Calculated properties

- orthorhombic Ba3Zn2O5 in Immm: DFT-r2SCAN ΔHf -2.3 eV atom⁻¹
- rhombohedral BaCaIr3Rh in R-3m: PET-MAD-S 1.6 (machine-learned potential) ΔHf -0.3 eV atom⁻¹
- orthorhombic SrLaZn2Si2 in Pmma: TM (remark: doubtful: it includes the strain energy of another functional's geometry) ΔHf -0.5 eV atom⁻¹
- orthorhombic BaIn in Cmcm: DFT-PBEsol ΔHf -0.4 eV atom⁻¹
- orthorhombic trilithium nitride in Cmcm: DFT-PBEsol ΔHf -0.4 eV atom⁻¹; vs experimental value: Li3N (P6/mmm): formation enthalpy -164 kJ/mol
- tetragonal In2Sc3Ga2N7 in I4mm: MS0 (remark: doubtful: it includes the strain energy of another functional's geometry) ΔHf -0.8 eV atom⁻¹
- monoclinic La6As2SbBi3 in C2/m: DFT-r2SCAN ΔHf -1.5 eV atom⁻¹
- trigonal dimolybdenum nitride in P-31m: MACE-MPA-0 (machine-learned potential) ΔHf -0.3 eV atom⁻¹; vs experimental value: Mo2N (phase not stated): formation enthalpy -19.5 kcal/mol, or -0.282 eV/atom (298.15 K, combustion calorimetry)
- orthorhombic Cr2O in Pbcn: DFT-r2SCAN ΔHf -0.4 eV atom⁻¹
- PtCuGaZn in F-43m: RPA@r²SCAN ΔHf -0.4 eV atom⁻¹
- tetragonal Sr2CoPt3Si4 in P-4m2: PET-OMat-S (machine-learned potential) ΔHf -0.8 eV atom⁻¹
- triclinic C10F22 in P-1: DFT (LDA) (remark: doubtful: it includes the strain energy of another functional's geometry) ΔHf -1.6 eV atom⁻¹
- trigonal Zr6O2N in P-31m: DFT-PBEsol ΔHf -1.7 eV atom⁻¹
- cubic Co3IrN in Pm-3m: DFT-HSE06 (remark: doubtful: it includes the strain energy of another functional's geometry) ΔHf 0.1 eV atom⁻¹
- monoclinic AgFeBr2I2 in C2: DFT-r2SCAN ΔHf -0.6 eV atom⁻¹
- orthorhombic Na2AgAuTe2 in Ama2: PET-OMat-S (machine-learned potential) ΔHf -0.5 eV atom⁻¹
- InSb in P42/mnm: r²SCAN+rVV10 ΔHf -0.1 eV atom⁻¹; vs experimental value: InSb (zincblende, F-43m): formation enthalpy -30.5 kJ/mol (300 K)
- monoclinic MgSnAs2 in Cm: MS-B86bl (remark: doubtful: it includes the strain energy of another functional's geometry) ΔHf -0.3 eV atom⁻¹
- orthorhombic In6S2OSe6 in Imm2: SevenNet-0 (machine-learned potential) ΔHf -0.6 eV atom⁻¹
- rhombohedral Fe2CoMn3Ni2 in R3m: DFT-PBEsol (remark: doubtful) ΔHf 0.0 eV atom⁻¹
- monoclinic BaPbIn4O8 in Pm: DFT (LDA) (remark: doubtful: it includes the strain energy of another functional's geometry) ΔHf -1.8 eV atom⁻¹
- trigonal Sr5V5O14 in P-3m1: PBE+U ΔHf -2.8 eV atom⁻¹
- orthorhombic ordered CsMg0.5Zn0.5AgS2 in C222: DFT-PBEsol ΔHf -0.9 eV atom⁻¹
- tetragonal ScZrTaO6 in P42nm: SCAN (remark: doubtful: it includes the strain energy of another functional's geometry) ΔHf -3.6 eV atom⁻¹